Simulation summary

With DFT-LDA, we obtain for Mg5Se4Te [I-4m2] a mean electron effective mass of 0.18 electron masses.

With PBE+D4, we obtain for carbon [Fd3̄m, #227] (-1.5% biaxial strain in the (001) plane, other dimensions held) a mean electron effective mass of 0.40 electron masses. In experiments on unstrained C (diamond, Fd-3m), the electron mass is 0.386 m_e (single crystal, conductivity, time-resolved cyclotron resonance).

With DFT-LDA, we obtain for Sr3ZrTi2O9 [Cmmm] (-0.75% biaxial strain in the (001) plane) a mean electron effective mass of 0.56 electron masses.

Calculations on Ge₂O₆Sn [C2, #5] (+2% biaxial strain in the (010) plane) with DFT-LDA (remark: doubtful: it relaxed to a cell whose proportions differ from the given one's by over 8%) yield a mean electron effective mass of 0.36 electron masses.

With rev-vdW-DF2, we obtain for AlB2N3 [Amm2] a mean electron effective mass of 0.49 electron masses.

With DFT (PBE), we obtain for LaLuO₇Si₂ [C2, #5] a mean electron effective mass of 0.56 electron masses.

With DFT (r2SCAN), we obtain for cadmium(II) sulfide [P6₃mc, #186] a mean electron effective mass of 0.16 electron masses. Experimentally, CdS (wurtzite, P63mc) has an electron mass of 0.205 m_e (single crystal, exciton magneto-absorption).

With DFT-LDA, we obtain for AlBN₂ [P4̄m2, #115] a mean electron effective mass of 0.43 electron masses.

With PBE+U, we obtain for zirconium orthogermanate [Cmmm, #65] a mean electron effective mass of 0.36 electron masses.

With PBE+D3(BJ), we obtain for 2H-tungsten(IV) selenide (+2% uniaxial strain along [1-100]) (remark: doubtful) a mean electron effective mass of 0.48 electron masses.

With r²SCAN+rVV10, we obtain for InO₇ScSi₂ [C2, #5] (-2% biaxial strain in the (010) plane) a mean electron effective mass of 0.54 electron masses.

Calculations on O₂SnZn [P4mm, #99] (at 6 GPa) with r²SCAN+rVV10 yield a mean electron effective mass of 0.39 electron masses.

Calculations on Cu₂O₂Pb [C2/c, #15] (-1.5% biaxial strain in the (001) plane) with DFT (PBE) yield a mean electron effective mass of 0.42 electron masses.

Calculations on a sheet of CrMoO6 (+0.5% biaxial strain in its plane) with rSCAN yield a mean electron effective mass of 1.09 electron masses.

Calculations on O₆Pb₂PdZn [R3, #146] with PW91 yield a mean electron effective mass of 1.50 electron masses.

With PBE+D4, we obtain for 4H-ZnS [P63mc] (-0.8% biaxial strain in the (10-10) plane) a mean electron effective mass of 0.18 electron masses. Measurements on unstrained ZnS (phase not stated) find an electron mass of 0.27 m_e.

Calculations on Ga2SeS [P-6m2] (-2% uniaxial strain along [1-100]) with revPBE+D3(BJ) (remark: doubtful) yield a mean electron effective mass of 0.18 electron masses.

Calculations on InGa2AlO6 [R3] with DFT (r2SCAN) yield a mean electron effective mass of 0.27 electron masses.

Calculations on CdSe₅Zn₄ [I4̄m2, #119] (+2.4% biaxial strain in the (001) plane, other dimensions held) with DFT-LDA yield a mean electron effective mass of 0.07 electron masses.

With DFT (PBE), we obtain for Y2ScInN4 [I-4m2] a mean electron effective mass of 0.31 electron masses.

With rev-vdW-DF2, we obtain for GeO₂Pb [P4mm, #99] a mean electron effective mass of 0.29 electron masses.

Calculations on dicopper selenide [Pn3̄m, #224] with DFT (r2SCAN) yield a mean electron effective mass of 0.35 electron masses.

Calculations on BaLi₂O₇Ta₂ [I4/mmm, #139] (+0.75% uniaxial strain along [110]) with vdW-DF-cx yield a mean electron effective mass of 0.41 electron masses.

Calculations on Sn3ZnO4 [C2/m] with DFT-LDA yield a mean electron effective mass of 0.52 electron masses.

With DFT (PBEsol), we obtain for Al₂As₂Ga₂PSb [Aem2, #39] a mean electron effective mass of 0.14 electron masses.

With DFT (PBE), we obtain for Li₈O₆Zr [R3̄, #148] (at 9 GPa) (remark: doubtful) a mean electron effective mass of 1.88 electron masses.

With DFT (r2SCAN), we obtain for calcite-type gallium orthoborate [R3̄c, #167] (+1.2% biaxial strain in the (0001) plane) a mean electron effective mass of 0.55 electron masses.

Calculations on CO₈Si₃ [C2, #5] with DFT (PBEsol) yield a mean electron effective mass of 0.53 electron masses.

Calculations on Cd2ZnS2Se [P3m1] (+2.25% biaxial strain in the (0001) plane, other dimensions held) with DFT-LDA yield a mean electron effective mass of 0.08 electron masses.

With DFT-LDA, we obtain for AlGa₂In₂N₅ [R3m, #160] (+3% uniaxial strain along [11-20]) a mean electron effective mass of 0.26 electron masses.

With DFT (PBEsol), we obtain for Ba₃Hf₂O₉Zr [P4/mmm, #123] (-0.5% biaxial strain in the (001) plane) a mean electron effective mass of 0.50 electron masses.

With LAK, we obtain for HfO₄Sn [P4̄2₁m, #113] a mean electron effective mass of 0.42 electron masses.